* HfO2 (space group P42/nmc), (101) surface, 11.7 Å film: GGA-PBE (remark: doubtful: it includes the strain energy of another functional's geometry) surface energy per unit area 0.98 J/m2
* ordered In0.5Ga0.5P(100) surface (space group Pmn21), 6.1 Å thin film: DFT-LDA (remark: doubtful: it includes the strain energy of another functional's geometry) surface energy per unit area 0.83 J/m2
* CoFe(010) surface (space group Cmmm), 8.0 Å thin film: GGA-PBEsol surface energy per unit area 2.63 J/m2
* PdAu4 (space group C2/m), (001) surface, 18.0 Å film: PET-OMat-S (machine-learned potential) surface energy per unit area 0.87 J/m2
* ScGaAlN3(11-20) surface (space group P3m1), 4.6 Å thin film: GGA-PBE surface energy per unit area 2.48 J/m2
* Si2CGe(11-20) surface (space group R3m), 7.1 Å thin film: PBEsol+D3(BJ) (remark: doubtful: it includes the strain energy of another functional's geometry) surface energy per unit area 1.47 J/m2
* ordered W0.5Mo0.5B2(11-20) surface (space group R3m), 4.5 Å thin film: PET-MAD-S 1.6 (machine-learned potential) surface energy per unit area 3.05 J/m2
* InGaAlAs3(010) surface (space group Imm2), 8.2 Å thin film: r²SCAN surface energy per unit area 0.69 J/m2
* zirconium(IV) silicate(100) surface (space group I-4m2), 9.3 Å thin film: GGA-PBEsol surface energy per unit area 0.88 J/m2
* Ti5VN6 (space group C2/m), (100) surface, 6.3 Å film: PET-OMat-S (machine-learned potential) surface energy per unit area 1.00 J/m2
* γ-titanium monoaluminide(110) surface, 7.9 Å thin film: GGA-PBEsol surface energy per unit area 1.83 J/m2
* β-mercury(II) sulfide(110) surface, 12.5 Å thin film: GGA-PBEsol surface energy per unit area 0.23 J/m2
* lutetium scandium oxide(11-20) surface (space group P3m1), 5.1 Å thin film: MACE-MPA-0 (machine-learned potential) surface energy per unit area 1.47 J/m2
* ordered AlP0.5Sb0.5(11-20) surface (space group R3m), 16.6 Å thin film: PET-MAD-S 1.6 (machine-learned potential) surface energy per unit area 0.60 J/m2
* Ni3In2Sb2(010) surface (space group Cm), 10.2 Å thin film: DFT-LDA (remark: doubtful: it includes the strain energy of another functional's geometry) surface energy per unit area 1.28 J/m2
* ordered In0.5Ga0.5P0.5As0.5(11-20) surface (space group R3m), 4.1 Å thin film: DFT-LDA (remark: doubtful: it includes the strain energy of another functional's geometry) surface energy per unit area 0.66 J/m2
* ordered PbS0.5Se0.5(110) surface (space group P4/mmm), 6.0 Å thin film: DFT-LDA surface energy per unit area 0.26 J/m2
* Ag (space group Fm-3m), (111) surface, 12.0 Å film: EAM (force field) surface energy per unit area 0.91 J/m2; vs experimental value: Ag (Fm-3m): mean surface energy 1.14 J/m²
* Cd2ZnSSe2(100) surface (space group I-4m2), 4.2 Å thin film: GGA-PBE surface energy per unit area 0.24 J/m2
* palladium(111) surface (space group Fm-3m), 8.9 Å thin film: EAM (force field) surface energy per unit area 1.22 J/m2; vs experimental value: Pd (fcc, Fm-3m): mean surface energy 2.1 J/m²
* LuAl3 (space group P63/mmc), (10-10) surface, 10.5 Å film: r²SCAN+D4 (remark: doubtful: it includes the strain energy of another functional's geometry) surface energy per unit area 1.37 J/m2
* CoAuGeSi(100) surface (space group Pmn21), 5.4 Å thin film: MACE-MPA-0 (machine-learned potential) surface energy per unit area 0.95 J/m2
* scandium orthoaluminate(11-20) surface (space group R3c), 5.1 Å thin film: r²SCAN+D3(BJ) surface energy per unit area 1.84 J/m2
* Pt2Ga3 (space group P-3m1), (0001) surface, 15.6 Å film: GGA-PBE (remark: doubtful: it includes the strain energy of another functional's geometry) surface energy per unit area 0.94 J/m2
* ordered HgSe0.5Te0.5(11-20) surface (space group R3m), 6.9 Å thin film: RPBE (remark: doubtful: it includes the strain energy of another functional's geometry) surface energy per unit area 0.09 J/m2
* half-Heusler ScPdSb(110) surface (space group F-43m), 11.1 Å thin film: GGA-PBEsol surface energy per unit area 1.41 J/m2
* wolfram(111) surface (space group Im-3m), 7.4 Å thin film: MEAM (force field) surface energy per unit area 4.02 J/m2; vs experimental value: W (Im-3m): mean surface energy 2.9 J/m² (crystal-vapor)
* ordered SrHf0.5Ti0.5O3(100) surface (space group I4/m), 5.6 Å thin film: PET-OMAD-S+D3(BJ) (machine-learned potential) surface energy per unit area 1.48 J/m2
* Na3Ag2Cl5(100) surface (space group C2/m), 22.9 Å thin film: SevenNet-l3i5+D3(BJ) (machine-learned potential) surface energy per unit area 0.59 J/m2
* InAuCuSb(11-20) surface (space group P3m1), 6.5 Å thin film: GGA-PBE surface energy per unit area 0.66 J/m2
* Pd2Ni5 (space group C2/m), (100) surface, 12.5 Å film: DFT-LDA surface energy per unit area 2.44 J/m2
* C54 titanium disilicide(001) surface (space group Fddd), 6.4 Å thin film: GGA-PBE surface energy per unit area 1.92 J/m2